Simulation summary

DFT-PBE predicts that ordered Ge0.5Si2.5C (#25) has an a of 3.490 Å, a b of 3.490 Å, a unit cell dimension c of 9.979 Å, a ρ of 3.239 g/cm3, a mean distance to the closest neighbouring atom of 2.111 Å and a shortest Si–neighbor distance in the first coordination shell of 1.994 Å.
DFT-PBEsol gives CoNi3O4 (#10) (+0.75% uniaxial strain along [100]) a magnetic moment of 0.1 Bohr magnetons per atom.
DFT-PBEsol gives Ba2HgB2O6 (#166) a calculated smallest direct gap of 1.685 eV.
DFT-PBEsol gives c-In2O3 a calculated energy band gap of 1.0 eV. Experiment gives In2O3 (Ia-3) an optical gap of 3.75 eV (direct, undoped).